First-principles data

Compound	System	Functional	Remark	Adsorption energy, defined as E(adsorbate/surface) − E(surface) − E(free adsorbate) [eV]
HfF4 adsorbate on a hydroxylated α-Al2O3(0001) surface with a bridging OH coverage of 15.3 per nm²	molecular adsorption, coverage 0.73 nm⁻²	rev-vdW-DF2//r2SCAN+rVV10	not checked against measurements	-2.07